1. Co$_3$NiRh$_4$ (I4/mmm): DFT-r2SCAN heat of formation 0.0 eV per atom
2. MnPd$_3$Pt$_3$ (R$\bar{3}$): DFT-r2SCAN heat of formation -0.3 eV per atom
3. Y$_4$BiSe$_3$ (Cmmm): r2SCAN+rVV10 heat of formation -1.8 eV per atom
4. Sc$_2$RhIr (P4/mmm): DFT-r2SCAN heat of formation -1.1 eV per atom
5. Ba$_2$Pd$_4$In$_5$ (Fmmm): DFT-r2SCAN heat of formation -0.6 eV per atom
6. Cs$_2$CuI$_2$Br$_4$ (I4/mmm): r2SCAN+rVV10 heat of formation -1.0 eV per atom
7. Y$_5$Ni$_2$Sb (I4/mcm): DFT-r2SCAN heat of formation -0.6 eV per atom
8. Rb4AuO4 (I4/m): DFT-r2SCAN heat of formation -1.1 eV per atom
9. Ac$_3$FeGa$_2$O$_9$ (P$\bar{3}$m1): r2SCAN+U heat of formation -3.0 eV per atom
10. ordered Hf$_{0.5}$Zr$_{0.5}$Si (Pmc2$_1$): DFT-r2SCAN heat of formation -0.9 eV per atom
11. ordered Mg$_{0.5}$Zn$_{1.5}$Pd (C2/c): DFT-r2SCAN heat of formation -0.5 eV per atom
12. Ag$_2$Au$_4$Sn$_3$ (C2/m): DFT-r2SCAN heat of formation 0.0 eV per atom
13. Pb$_2$ReO$_5$ (P2/c): DFT-r2SCAN heat of formation -1.5 eV per atom
14. Ca$_2$AgScSe$_4$ (P2/m): DFT-r2SCAN heat of formation -1.7 eV per atom
15. ordered Cs$_{0.5}$Rb$_{1.5}$CdPb (Pm): DFT-r2SCAN heat of formation -0.3 eV per atom
16. BaHo$_2$NiO$_5$ (Immm): r2SCAN+U heat of formation -3.2 eV per atom
17. Ca$_2$Pt$_5$P$_2$ (P4/mmm): DFT-r2SCAN heat of formation -0.9 eV per atom
18. NiGeSbO6 (P-31c): r2SCAN+U heat of formation -1.4 eV per atom
19. CrHfSe$_4$ (P2/m): r2SCAN+rVV10 heat of formation -1.1 eV per atom
20. BaCu$_2$SnTe$_4$ (I222): r2SCAN+rVV10 heat of formation -0.6 eV per atom
21. SrCaSnCl$_6$ (P4$_2$nm): r2SCAN+rVV10 heat of formation -2.3 eV per atom
22. HfTaAu (P4/nmm): DFT-r2SCAN heat of formation -0.4 eV per atom
23. ScMn$_3$P$_2$ (C2/m): DFT-r2SCAN heat of formation -0.8 eV per atom
24. ReP2O7 (P-1): DFT-r2SCAN heat of formation -2.1 eV per atom